gas-phase reaction GaCl2(NHMe) → GaHCl2 + HN=CH2 by transition-state theory on PBE0-D3(BJ) (remark: not checked against measurements) -> log10(k∞/s⁻¹) at 200 °C -7.5, log10(k∞/s⁻¹) at 300 °C -4.0, log10(k∞/s⁻¹) at 400 °C -1.5
gas-phase reaction Mo(NMe2)6 → MoH(NMe2)5 + MeN=CH2 by transition-state theory on ωB97M-V (remark: not checked against measurements) -> log10(k∞/s⁻¹) at 200 °C -11.8, log10(k∞/s⁻¹) at 300 °C -7.4, log10(k∞/s⁻¹) at 400 °C -4.3
gas-phase reaction Si(tBu)(OMe)3 → SiH(OMe)3 + Me2C=CH2 by transition-state theory on PBE0-D3(BJ) (remark: not checked against measurements) -> log10(k∞/s⁻¹) at 200 °C -24.1, log10(k∞/s⁻¹) at 300 °C -17.7, log10(k∞/s⁻¹) at 400 °C -13.2
gas-phase reaction BMe2(NHEt) → BMe2(NH2) + C2H4 by transition-state theory on ωB97M-V//PBE0-D3(BJ) (remark: not checked against measurements) -> log10(k∞/s⁻¹) at 200 °C -25.6, log10(k∞/s⁻¹) at 300 °C -18.8, log10(k∞/s⁻¹) at 400 °C -13.9
the gas-phase reaction GaH2(tBu) → GaH + isobutane by transition-state theory on ωB97M-V (remark: not checked against measurements) -> log10(k∞/s⁻¹) at 200 °C -13.4, log10(k∞/s⁻¹) at 300 °C -8.8, log10(k∞/s⁻¹) at 400 °C -5.6
gas-phase reaction WHF4 → WF3 + HF by transition-state theory on PBE0-D3(BJ) (remark: not checked against measurements; the products need a change of spin) -> log10(k∞/s⁻¹) at 200 °C -8.0, log10(k∞/s⁻¹) at 300 °C -4.2, log10(k∞/s⁻¹) at 400 °C -1.6
gas-phase reaction ZnH(NMe2) → ZnH2 + MeN=CH2 by transition-state theory on ωB97M-V//PBE0-D3(BJ) (remark: not checked against measurements) -> log10(k∞/s⁻¹) at 200 °C -5.9, log10(k∞/s⁻¹) at 300 °C -2.4, log10(k∞/s⁻¹) at 400 °C 0.0
gas-phase reaction AlH2(tBu) → AlH3 + Me2C=CH2 by transition-state theory on r2SCAN-D4//PBE0-D3(BJ) (remark: not checked against measurements) -> log10(k∞/s⁻¹) at 200 °C 1.6, log10(k∞/s⁻¹) at 300 °C 3.5, log10(k∞/s⁻¹) at 400 °C 4.9
gas-phase reaction In(OiPr)3 → In(OH)(OiPr)2 + propene by transition-state theory on CCSD(T)//PBE0-D3(BJ) (remark: not checked against measurements) -> log10(k∞/s⁻¹) at 200 °C -13.7, log10(k∞/s⁻¹) at 300 °C -8.7, log10(k∞/s⁻¹) at 400 °C -5.2
the gas-phase reaction Hf(NMe2)4 → HfH(NMe2)3 + MeN=CH2 by transition-state theory on ωB97M(2)//PBE0-D3(BJ) (remark: not checked against measurements; the saddle lies below the separated products) -> log10(k∞/s⁻¹) at 200 °C -7.0, log10(k∞/s⁻¹) at 300 °C -3.5, log10(k∞/s⁻¹) at 400 °C -1.0
the gas-phase reaction SiH3(tBu) → SiH2 + isobutane by transition-state theory on r2SCAN-D4//PBE0-D3(BJ) (remark: not checked against measurements) -> log10(k∞/s⁻¹) at 200 °C -15.5, log10(k∞/s⁻¹) at 300 °C -10.3, log10(k∞/s⁻¹) at 400 °C -6.7
the gas-phase reaction Zn(iPr)Cl → ZnHCl + propene by transition-state theory on CCSD(T)//PBE0-D3(BJ) (remark: not checked against measurements) -> log10(k∞/s⁻¹) at 200 °C -10.7, log10(k∞/s⁻¹) at 300 °C -6.4, log10(k∞/s⁻¹) at 400 °C -3.4
the gas-phase reaction Mo(OiPr)6 → MoH(OiPr)5 + Me2CO by transition-state theory on PBE0-D3(BJ) (remark: not checked against measurements) -> log10(k∞/s⁻¹) at 200 °C -7.5, log10(k∞/s⁻¹) at 300 °C -3.9, log10(k∞/s⁻¹) at 400 °C -1.4
the gas-phase reaction InMe2(NHiPr) → InHMe2 + HN=CMe2 by transition-state theory on ωB97M-V//PBE0-D3(BJ) (remark: not checked against measurements) -> log10(k∞/s⁻¹) at 200 °C -0.7, log10(k∞/s⁻¹) at 300 °C 1.7, log10(k∞/s⁻¹) at 400 °C 3.5
gas-phase reaction AlH2(SiH3) → AlH + SiH4 by transition-state theory on PBE0-D3(BJ) (remark: not checked against measurements) -> log10(k∞/s⁻¹) at 200 °C -6.6, log10(k∞/s⁻¹) at 300 °C -3.3, log10(k∞/s⁻¹) at 400 °C -1.0
gas-phase reaction W(OEt)5 → W(OH)(OEt)4 + C2H4 by transition-state theory on r2SCAN-D4//ωB97M-V (remark: not checked against measurements; the program warned about an electronic state) -> log10(k∞/s⁻¹) at 200 °C -10.0, log10(k∞/s⁻¹) at 300 °C -5.9, log10(k∞/s⁻¹) at 400 °C -3.0
gas-phase reaction SiH3(NiPr2) → SiH3(NHiPr) + propene by transition-state theory on CCSD(T)//PBE0-D3(BJ) (remark: not checked against measurements) -> log10(k∞/s⁻¹) at 200 °C -18.6, log10(k∞/s⁻¹) at 300 °C -13.0, log10(k∞/s⁻¹) at 400 °C -9.1
the gas-phase reaction AlH2(tBu) → AlH + isobutane by transition-state theory on PBE0-D3(BJ) (remark: not checked against measurements) -> log10(k∞/s⁻¹) at 200 °C -11.1, log10(k∞/s⁻¹) at 300 °C -6.9, log10(k∞/s⁻¹) at 400 °C -3.9
gas-phase reaction TaCl4(NMe2) → TaHCl4 + MeN=CH2 by transition-state theory on PBE0-D3(BJ) (remark: not checked against measurements; the saddle lies below the separated products) -> log10(k∞/s⁻¹) at 200 °C -8.1, log10(k∞/s⁻¹) at 300 °C -4.4, log10(k∞/s⁻¹) at 400 °C -1.8
gas-phase reaction AsH2(NiPr2) → AsH2(NHiPr) + propene by transition-state theory on CCSD(T)//PBE0-D3(BJ) (remark: not checked against measurements) -> log10(k∞/s⁻¹) at 200 °C -16.1, log10(k∞/s⁻¹) at 300 °C -11.0, log10(k∞/s⁻¹) at 400 °C -7.3
gas-phase reaction PH2(OEt) → PH3 + MeCHO by transition-state theory on PBE0-D3(BJ) (remark: not checked against measurements) -> log10(k∞/s⁻¹) at 200 °C -20.9, log10(k∞/s⁻¹) at 300 °C -14.9, log10(k∞/s⁻¹) at 400 °C -10.7
the gas-phase reaction Ti(MeCp)(OiPr)3 → Ti(MeCp)H(OiPr)2 + Me2CO by transition-state theory on ωB97M-V//PBE0-D3(BJ) (remark: not checked against measurements) -> log10(k∞/s⁻¹) at 200 °C -9.7, log10(k∞/s⁻¹) at 300 °C -5.7, log10(k∞/s⁻¹) at 400 °C -2.9
the gas-phase reaction V(NEtMe)4 → VH(NEtMe)3 + MeN=CHMe by transition-state theory on ωB97M(2)//PBE0-D3(BJ) (remark: not checked against measurements) -> log10(k∞/s⁻¹) at 200 °C -8.7, log10(k∞/s⁻¹) at 300 °C -4.9, log10(k∞/s⁻¹) at 400 °C -2.2
the gas-phase reaction GaH2Et → GaH + C2H6 by transition-state theory on ωB97M-V//PBE0-D3(BJ) (remark: not checked against measurements) -> log10(k∞/s⁻¹) at 200 °C -13.7, log10(k∞/s⁻¹) at 300 °C -9.1, log10(k∞/s⁻¹) at 400 °C -5.8